Calculated properties

## As2In3N in I-4m2
PET-MAD-S 1.6 (machine-learned potential) results
volume: 23.4 Å^3/atom